Task: estimate the MACE-MPA-0 (machine-learned potential) result for Zn2Pt2LaCa [P-3m1].
Answer: formation enthalpy -0.84 eV per atom